r2SCAN+rVV10 and r2SCAN predicts that Au2BaSiSe4 (I222) has a position of the strongest Raman peak of 190 cm-1, an area % of the strongest Raman peak of 42, a Raman efficiency dS/dΩ of the most intense line of 3100 ×10⁻⁹ per cm per sr, a differential Raman cross section per unit volume summed over all lines of 7200 ×10⁻⁹ per cm per sr and an average electronic contribution to the dielectric constant of 6.83. r2SCAN+rVV10 and r2SCAN predicts that ZnN2H4Te (P21) has a position of the strongest Raman peak of 3347 cm-1, an area % of the strongest Raman peak of 13, a Raman efficiency dS/dΩ of the most intense line of 260 ×10⁻⁹ per cm per sr, a differential Raman cross section per unit volume summed over all lines of 1900 ×10⁻⁹ per cm per sr and an average electronic contribution to the dielectric constant of 4.56. DFT (r2SCAN) gives LiNb3O8 (P21/c) a position of the strongest Raman peak of 536 cm-1, an area % of the strongest Raman peak of 12, a Raman efficiency dS/dΩ of the most intense line of 500 ×10⁻⁹ per cm per sr, a differential Raman cross section per unit volume summed over all lines of 4100 ×10⁻⁹ per cm per sr and an average electronic contribution to the dielectric constant of 5.16. r2SCAN+rVV10 and r2SCAN gives bismuth diselenide (BiSe2) (C2/m) a position of the strongest Raman peak of 181 cm-1, an area % of the strongest Raman peak of 39, a Raman efficiency dS/dΩ of the most intense line of 35000 ×10⁻⁹ per cm per sr, a differential Raman cross section per unit volume summed over all lines of 91000 ×10⁻⁹ per cm per sr and an average electronic contribution to the dielectric constant of 14.96. DFT (r2SCAN) gives MgGa2SiAs4 (I-42m) a position of the strongest Raman peak of 245 cm-1, an area % of the strongest Raman peak of 29, a Raman efficiency dS/dΩ of the most intense line of 1300 ×10⁻⁹ per cm per sr, a differential Raman cross section per unit volume summed over all lines of 4500 ×10⁻⁹ per cm per sr and an average electronic contribution to the dielectric constant of 10.32. DFT (r2SCAN) predicts that Y2SrBa3Sb2O12 (R3) has a position of the strongest Raman peak of 756 cm-1, an area % of the strongest Raman peak of 37, a Raman efficiency dS/dΩ of the most intense line of 74 ×10⁻⁹ per cm per sr, a differential Raman cross section per unit volume summed over all lines of 200 ×10⁻⁹ per cm per sr and an average electronic contribution to the dielectric constant of 3.90. r2SCAN+rVV10 and r2SCAN predicts that CsTmSiS4 (P212121) has a position of the strongest Raman peak of 409 cm-1, an area % of the strongest Raman peak of 40, a Raman efficiency dS/dΩ of the most intense line of 350 ×10⁻⁹ per cm per sr, a differential Raman cross section per unit volume summed over all lines of 860 ×10⁻⁹ per cm per sr and an average electronic contribution to the dielectric constant of 4.33. DFT (r2SCAN) gives Zn2GeSiN4 (P21) a position of the strongest Raman peak of 627 cm-1, an area % of the strongest Raman peak of 45, a Raman efficiency dS/dΩ of the most intense line of 110 ×10⁻⁹ per cm per sr, a differential Raman cross section per unit volume summed over all lines of 250 ×10⁻⁹ per cm per sr and an average electronic contribution to the dielectric constant of 5.11.